DFT results

Within LAK on r2SCAN geometries, an In atom (bonded to 5 O at 2.07 to 2.23 Å) in amorphous oxide with a metal composition of In:Ga:Zn = 2:1:3 (defect-free, quenched sample 2) (remark: such values missed their lab check, which had only other elements; a learned potential made the glass) is found to have a ¹¹⁵In C_Q of 361 MHz.